Q: What does PBE+D3(BJ) give for In4SbBi3 in Pmma (Pmma order with 50% unlike pairs)?
A: The volume is 29 Å³/atom.

Q: What does DFT-PBEsol give for TbTe2 in P4/nmm (+2.25% biaxial strain in the (001) plane)?
A: The average DOS within approximately ±0.2 eV of the Fermi level is 2.748 states/eV per atom, the degree of spin polarisation around E_F is -93.06 %, the maximum atom-resolved spin moment is 5.666 μB and the average in-plane stress (σ_xx + σ_yy)/2 (tensile > 0) is 2.790 GPa.

Task: estimate the DFT-PBE result for BiCd2Ba2AsF2 in P4mm ((001) in-plane biaxial strain of -1%).
Answer: orientationally averaged effective hole mass (harmonic average) 0.246 mₑ, elastic strain energy 1.187 meV atom⁻¹ and average in-plane stress (σ_xx + σ_yy)/2 (tensile > 0) -0.745 GPa

Task: estimate the DFT (LDA) result for Al2Zr4CN in P-3m1.
Answer: average DOS within approximately ±0.2 eV of the Fermi level 0.370 states/eV per atom